r2SCAN run on Al₃PdIr₂Zr₂Hf (Amm2) finished: minimum palladium–aluminum bond distance d_min = 2.55 Å, minimum iridium–aluminum bond distance d_min = 2.69 Å, minimum hafnium–iridium bond distance d_min = 2.77 Å, minimum zirconium–iridium bond distance d_min = 2.79 Å
HSE06 run on Ag₅AsSe₄ (P1) finished: calculated smallest direct gap = 1.54 eV, calculated fundamental gap including spin–orbit effects = 1.52 eV
r2SCAN run on LaTaN2 (Pnma) finished: mean Bader effective charge QB of La = 1.58 e, mean Bader effective charge QB of Ta = 1.96 e, mean Bader effective charge QB of N = -1.77 e
r2SCAN+rVV10 run on SnS₂ (tin disulfide) (R3̄m), 119Sn Mössbauer spectroscopy finished: δ(Sn) relative to CaSnO₃ or SnO₂ = 1.08 mm/s, quadrupole splitting (QS) at the Sn site = -0.09 mm/s, Vzz at the Sn nucleus = 1.05 ×10²¹ V/m², EFG asymmetry (Sn) = 0.00
r2SCAN run on SnRu₂Mg (P4/mmm), 119Sn Mössbauer spectroscopy finished: δ(Sn) relative to CaSnO₃ or SnO₂ = 1.25 mm/s, quadrupole splitting (QS) at the Sn site = -0.61 mm/s, Vzz at the Sn nucleus = 7.40 ×10²¹ V/m², EFG asymmetry (Sn) = 0.00
r2SCAN+rVV10 run on La₅As₄S (Immm) finished: shear modulus = 44.9 GPa, modulus of elasticity = 112 GPa, Poisson's coefficient ν = 0.25, mass per unit volume = 5.96 g/cc, inverse volume compressibility = 74.6 GPa, universal anisotropy = 0.96
r2SCAN run on Hf4ON (P21/c) finished: mean Hf Bader volume = 17.5 Å³, mean O Bader volume = 10.1 Å³, mean N Bader volume = 11.5 Å³
GW (G₀W₀@r2SCAN) run on Wadsley–Roth Nb₉O₂₅P (I4̄) finished: calculated E_gap = 4.0 eV
r2SCAN+rVV10 run on C₂₁H₁₅FO₂S (P2₁) finished: atomic volume = 10 Å3/atom
r2SCAN+U+rVV10 shifted to the HSE06 gap run on MnPb₂SrCl₈ (P2/m) finished: photon energy at which the direct absorption coefficient reaches 1 μm⁻¹ = 4.67 eV, calculated optical absorption onset relative to Eg = 0.20 eV, photon energy at which the direct absorption coefficient reaches 10 μm⁻¹ = 5.06 eV, direct optical absorption coefficient α at λ = 589 nm = 0.00 per μm, ideal solar cell efficiency for a 0.5 μm thick absorber with direct absorption only = 0.0 %
r2SCAN run on Y2HfSe5 (Pnma) finished: atomic volume = 23 Å3/atom
r2SCAN run on Sc₃YLa₄Se₈ (R3̄m) finished: minimum scandium–selenium bond distance d_min = 2.77 Å, minimum yttrium–selenium bond distance d_min = 2.84 Å, minimum lanthanum–selenium bond distance d_min = 3.00 Å
r2SCAN+rVV10 run on La4Ni3Sb8 (I-42m) finished: La 5d partial density of states at the Fermi level per eV per La atom = 0.44, La 4f partial density of states at the Fermi level per eV per La atom = 0.10, Ni 3d partial density of states at the Fermi level per eV per Ni atom = 0.73, Sb 5s partial density of states at the Fermi level per eV per Sb atom = 0.027, Sb 5p partial density of states at the Fermi level per eV per Sb atom = 0.38
r2SCAN+U+rVV10 run on KAgCoBr4 (I-4) finished: ab-plane hole mass = 3.0 m0, hole effective mass along the c axis = 2.5 m0
r2SCAN run on LaAu2Ge2 (P4/nmm) finished: average interband contribution to Im(ε) in the 800–2500 nm range = 33
r2SCAN+U run on CrAgLi₄Cl₈ (Cmmm) finished: mean Li Bader volume = 3.8 Å³, mean Ag Bader volume = 18.8 Å³, mean Cr Bader volume = 9.1 Å³, mean Cl Bader volume = 29.2 Å³
r2SCAN+rVV10 run on YPb₂TlBr₈ (P2/m) finished: me*[010] = 0.38 m0, electron mass 3° off the ab-plane normal = 1.4 m0, electron m* at 3° relative to the a axis = 5.6 m0
r2SCAN+rVV10 run on C₉H₁₈B₁₀ (P1̄) finished: minimum carbon–hydrogen bond distance d_min = 1.08 Å, minimum hydrogen–boron bond distance d_min = 1.18 Å, nearest-neighbour C–C distance = 1.35 Å
r2SCAN+rVV10 run on RbLi2VSe4 (I-42m) finished: me* = 1.50 m0
r2SCAN shifted to the HSE06 gap run on AgHgF4 (I4/mcm) finished: photon energy at which the direct absorption coefficient reaches 1 μm⁻¹ = 2.98 eV, calculated optical absorption onset relative to Eg = 0.02 eV, photon energy at which the direct absorption coefficient reaches 10 μm⁻¹ = 3.01 eV, direct optical absorption coefficient α at λ = 589 nm = 0.00 per μm, ideal solar cell efficiency for a 0.5 μm thick absorber with direct absorption only = 2.8 %
r2SCAN+rVV10 run on TlCmS₂ (R3̄m) finished: calculated E_gap = 1.8 eV
r2SCAN+rVV10 run on Sr₂TeI₂ (P3̄m1) finished: atomic volume = 42 Å3/atom
r2SCAN run on Hf4MoS (C2/m) finished: worst-axis resistivity scaling figure of merit ρ0 × λ = 30.1 ×10⁻¹⁶ Ω m²
r2SCAN+rVV10 run on PtTe (R3̄m) finished: Vzz at the Te nucleus = -19.4 ×10²¹ V/m², EFG asymmetry (Te) = 0.00